trigonal Ag$_{6}$AlIn$_{5}$O$_{12}$ (space group #162) by PBEsol -> E$_{mix}$ (ref. AgInO$_{2}$ and AgAlO$_{2}$, both P63/mmc) 20.25 meV atom⁻¹
Ag2AlInO4 (space group P-31m) by r²SCAN (remark: doubtful: it includes the strain energy of another functional's geometry) -> E$_{mix}$ (ref. AgInO$_{2}$ and AgAlO$_{2}$, both P63/mmc) 42.73 meV atom⁻¹